formula	symmetry	case	theory	result
Ga₃InTe₂Se₂	Cm	under uniaxial strain of -2% in the [010] direction	rev-vdW-DF2	energy relative to the unstrained cell 2.347 meV/atom; uniaxial stress, positive in tension -1.278 GPa
B₆As₅Sb	Cm	(001) plane strained biaxially by -1%	CHGNet 0.3.0 (machine-learned potential)	energy relative to the unstrained cell 1.357 meV/atom; mean in-plane stress, positive in tension -1.488 GPa
δ-AuSn	P63/mmc	+1% biaxial strain in the (0001) plane	CHGNet 0.3.0 (machine-learned potential)	energy relative to the unstrained cell 0.627 meV/atom; mean in-plane stress, positive in tension 0.433 GPa
Cd₂Ag₄SiGeS₈	Pm	(001) plane strained biaxially by +2%	SevenNet-0 (machine-learned potential)	energy relative to the unstrained cell 3.309 meV/atom; mean in-plane stress, positive in tension 1.168 GPa